Ba2SrCa3Te6 (space group C2/m), conduction-band electrons
functional: r2SCAN+SOC
Seebeck coefficient S at T = 600 K and doping concentration 1e+18 cm⁻³: -578 uV/K
Seebeck coefficient S at T = 600 K and doping concentration 1e+19 cm⁻³: -380 uV/K
Seebeck coefficient S at T = 600 K and doping concentration 1e+20 cm⁻³: -192 uV/K
Seebeck coefficient S at T = 600 K and doping concentration 1e+21 cm⁻³: -54 uV/K

Ba2SnOF6 (space group Cc), p-type conduction
functional: r2SCAN+SOC
remark: The holes are so heavy that they may hop rather than move in bands, which the calculation assumes
Seebeck coefficient S at T = 900 K and doping concentration 1e+18 cm⁻³: 781 uV/K
Seebeck coefficient S at T = 900 K and doping concentration 1e+19 cm⁻³: 582 uV/K
Seebeck coefficient S at T = 900 K and doping concentration 1e+20 cm⁻³: 384 uV/K
Seebeck coefficient S at T = 900 K and doping concentration 1e+21 cm⁻³: 181 uV/K

Ag3AsS4 (space group P-43n), p-type conduction
functional: r2SCAN+SOC
remark: The undoped crystal's own electrons and holes change the coefficient by 10 μV/K or more up to 10¹⁸ per cm³ at 600 K and up to 10¹⁹ at 900 K, and the second set's often at heavier doping and lower temperature too. Those values, of which some even have their sign reversed, hang on the gap, and on giving electrons and holes the same relaxation time. r2SCAN usually makes a gap too narrow. HSE06 gives these bands a gap of 1.38 eV
Seebeck coefficient S at T = 900 K and doping concentration 1e+18 cm⁻³: -118 uV/K
Seebeck coefficient S at T = 900 K and doping concentration 1e+19 cm⁻³: 456 uV/K
Seebeck coefficient S at T = 900 K and doping concentration 1e+20 cm⁻³: 374 uV/K
Seebeck coefficient S at T = 900 K and doping concentration 1e+21 cm⁻³: 178 uV/K

Ca3Cu2O4Br2 (space group I4/mmm)
functional: r2SCAN+rVV10
average on-site force constant of Ca: 104 N/m
average on-site force constant of Cu: 248 N/m
average on-site force constant of O: 159 N/m
average on-site force constant of Br: 55 N/m

TmPO4 (space group I4_1/amd), absolute temperature 600 K
functional: r²SCAN
cubic anharmonic force as a percentage of the harmonic force at classical thermal displacements: 18
Γ_4ph as a percentage of Γ_total for heat-carrying phonons: 9
coherences' conductivity κC as a percentage of total lattice thermal conductivity: 6

ordered GaSe0.75S0.25 (space group P6_3mc)
functional: r2SCAN+SOC
undoped thermopower at 900 K with ∇T along a: -643 uV/K

MoSi2-type Zr2Pd
functional: r²SCAN
plasma energy ħω_p: 4.6 eV
root-mean-square Fermi velocity: 0.52 ×10⁶ m/s
N(EF) for both spins: 0.60 per eV per atom
λep: 0.42
transport electron-phonon coupling constant: 0.39
phonon energy at 50% of the integrated transport EPC strength λtr: 10 meV

InAlP2Se8 (space group P222)
functional: r2SCAN and r2SCAN+rVV10
low-frequency dielectric constant: 6.7

ordered Hf0.75Zr0.25O2 (space group P-1)
functional: r²SCAN
specific heat cv at 298 K: 0.299 J/g·K

Ge3TeSe2 (space group P2_1/m), p-type conduction
functional: HSE06+SOC
maximum S²σ/τ at 300 K: 4.9 ×10¹⁰ W/(m K² s)
maximum S²σ/τ at 600 K: 9.7 ×10¹⁰ W/(m K² s)
maximum S²σ/τ at 900 K: 14 ×10¹⁰ W/(m K² s)

Bi2FeSnO6 (space group P2_1/c)
functional: r2SCAN+U
rms displacement of Bi along the a axis at 298 K: 0.077 angstrom
rms vibrational amplitude of Bi in the b direction at 298 K: 0.079 angstrom
√⟨u_c²⟩ of Bi at 298 K: 0.092 angstrom
rms displacement of Fe along the a axis at 298 K: 0.084 angstrom
rms vibrational amplitude of Fe in the b direction at 298 K: 0.084 angstrom
√⟨u_c²⟩ of Fe at 298 K: 0.084 angstrom

ScNbSi2O8 (space group I-4m2), at 300 K
functional: r²SCAN
a-axis lattice thermal conductivity of a single 100 nm grain: 9.7 W m-1 K-1
grain-interior phonon thermal conductivity parallel to b at 100 nm grain size: 9.7 W m-1 K-1
c-axis lattice thermal conductivity of a single 100 nm grain: 12 W m-1 K-1

Hf4BN3 (space group Pm-3m)
functional: r²SCAN
λep: 0.60
proportion of the total e-ph coupling strength λ carried by the three lowest-lying branches: 30 %
SC transition temperature (Tc): 4.0 K
anisotropic Tc: 4.6 K
McMillan Tc: 5.0 K
Allen–Dynes Tc: 5.1 K

TmBi2O4Br (space group P4/mmm), p-type conduction
functional: r2SCAN+SOC
Seebeck coefficient S at T = 900 K and doping concentration 1e+18 cm⁻³: 747 uV/K
Seebeck coefficient S at T = 900 K and doping concentration 1e+19 cm⁻³: 549 uV/K
Seebeck coefficient S at T = 900 K and doping concentration 1e+20 cm⁻³: 353 uV/K
Seebeck coefficient S at T = 900 K and doping concentration 1e+21 cm⁻³: 170 uV/K

HgCd5O6 (space group C2/m)
functional: r²SCAN
heat of formation: -1.08 eV/atom

rock-salt MnTe (space group Fm-3m)
functional: r2SCAN+rVV10
1D u_rms(Mn) at 0 K: 0.055 angstrom
1D u_rms(Te) at 0 K: 0.040 angstrom

SrAg2Te2 (space group P-3m1)
functional: r2SCAN and r2SCAN+rVV10
low-frequency dielectric constant: 12.5

magnesiotaaffeite-2N'2S (Mg3BeAl8O16), absolute temperature 600 K
functional: r²SCAN
50% quantile of the κL-weighted phonon frequency distribution: 131 cm⁻¹
90% quantile of the κL-weighted phonon frequency distribution: 223 cm⁻¹

SmMnSbO (space group P4/nmm)
functional: r²SCAN
1D u_rms(Sm) at 298 K: 0.082 angstrom
1D u_rms(Mn) at 298 K: 0.101 angstrom
1D u_rms(Sb) at 298 K: 0.095 angstrom
1D u_rms(O) at 298 K: 0.084 angstrom

Ag3CuS2 (space group I4_1/a), conduction-band electrons
functional: r2SCAN+SOC
Seebeck coefficient S at T = 900 K and doping concentration 1e+18 cm⁻³: -645 uV/K
Seebeck coefficient S at T = 900 K and doping concentration 1e+19 cm⁻³: -450 uV/K
Seebeck coefficient S at T = 900 K and doping concentration 1e+20 cm⁻³: -258 uV/K
Seebeck coefficient S at T = 900 K and doping concentration 1e+21 cm⁻³: -91 uV/K

Ag2MnSiSe4 (space group Pmn21)
functional: r2SCAN+rVV10
1D u_rms(Ag) at 0 K: 0.057 angstrom
1D u_rms(Mn) at 0 K: 0.055 angstrom
1D u_rms(Si) at 0 K: 0.050 angstrom
1D u_rms(Se) at 0 K: 0.048 angstrom

Ba2NbWN5 (space group Cmc2_1), absolute temperature 600 K
functional: r²SCAN
lattice thermal conductivity κL: 1.9 W m-1 K-1
isotopically pure lattice thermal conductivity: 1.9 W m-1 K-1
κ_lat (grain size 100 nm): 1.6 W m-1 K-1
phonon thermal diffusivity Dph: 0.82 mm²/s
isochoric heat capacity per unit volume: 2.27 MJ/(m³ K)
anharmonic phonon linewidth as a percentage of phonon frequency (weighted by heat capacity): 5.1

BaMg(SO4)2 (space group R-3), p-type conduction
functional: r2SCAN+SOC
remark: The holes are so heavy that they may hop rather than move in bands, which the calculation assumes
maximum S²σ/τ at 300 K: 12 ×10¹⁰ W/(m K² s)
maximum S²σ/τ at 600 K: 17 ×10¹⁰ W/(m K² s)
maximum S²σ/τ at 900 K: 18 ×10¹⁰ W/(m K² s)

PtIn6Si2O9 (space group Fm-3m), holes
functional: HSE06+SOC
Seebeck coefficient S at T = 600 K and doping concentration 1e+18 cm⁻³: 781 uV/K
Seebeck coefficient S at T = 600 K and doping concentration 1e+19 cm⁻³: 583 uV/K
Seebeck coefficient S at T = 600 K and doping concentration 1e+20 cm⁻³: 384 uV/K
Seebeck coefficient S at T = 600 K and doping concentration 1e+21 cm⁻³: 183 uV/K

TiSn4O10 (space group P-1), conduction-band electrons
functional: r2SCAN+SOC
maximum S²σ/τ at 300 K: 5.5 ×10¹⁰ W/(m K² s)
maximum S²σ/τ at 600 K: 7.4 ×10¹⁰ W/(m K² s)
maximum S²σ/τ at 900 K: 7.7 ×10¹⁰ W/(m K² s)

Cs2S3 (space group Cmc2_1)
functional: r2SCAN+SOC
remark: The undoped crystal's own electrons and holes change the coefficient by 10 μV/K or more up to 10¹⁸ per cm³ at 900 K, and the second set's often at heavier doping and lower temperature too. Those values hang on the gap, and on giving electrons and holes the same relaxation time. r2SCAN usually makes a gap too narrow. HSE06 gives these bands a gap of 2.41 eV; The holes are so heavy that they may hop rather than move in bands, which the calculation assumes
undoped thermopower at 900 K with ∇T along a: -961 uV/K
Seebeck tensor component Sbb at 900 K without doping: -782 uV/K
intrinsic Seebeck coefficient along the c axis at 900 K: -854 uV/K

MgIn2HfO6 (space group R3)
functional: r²SCAN
stiffness matrix element C11: 294 GPa
stiffness matrix element C12: 141 GPa
stiffness matrix element C13: 105 GPa
stiffness matrix element C33: 236 GPa
stiffness matrix element C44: 71.4 GPa
stiffness matrix element C14: 11.2 GPa

beta-BaB4O7
functional: r²SCAN
remark: without LO-TO splitting
highest-frequency Γ mode without LO–TO splitting: 1347 cm⁻¹

SnSbO4 (space group Cmmm)
functional: r²SCAN
remark: without LO-TO splitting
highest-frequency Γ mode without LO–TO splitting: 710 cm⁻¹

hexagonal Y2O2S (space group P-3m1), holes
functional: HSE06+SOC
Seebeck coefficient S at T = 900 K and doping concentration 1e+18 cm⁻³: 731 uV/K
Seebeck coefficient S at T = 900 K and doping concentration 1e+19 cm⁻³: 533 uV/K
Seebeck coefficient S at T = 900 K and doping concentration 1e+20 cm⁻³: 336 uV/K
Seebeck coefficient S at T = 900 K and doping concentration 1e+21 cm⁻³: 147 uV/K

HgIn4As4Se (space group R3m)
functional: r2SCAN+rVV10
cell volume per atom: 28.3 Å³ per atom

BiAu3O6 (space group C2/m)
functional: r²SCAN
average on-site force constant of Bi: 125 N/m
average on-site force constant of Au: 441 N/m
average on-site force constant of O: 214 N/m